## La2Si2O7 in non-crystalline form, one Kr atom, at one cell's bottleneck, centred 1.98 Å from the nearest atom of the undisturbed glass, closest contact Kr to O 2.78 Å, at the transition state
r2SCAN+rVV10 results
remark: a learned potential made the glass; bonds of the glass change; the gas only turns or shifts at the saddle; a lower path may be missing
Bader atomic charge Q(Kr): -0.01 e
maximum atomic displacement of the glass: 1.56 Å
glass deformation energy E_def: 2.50 eV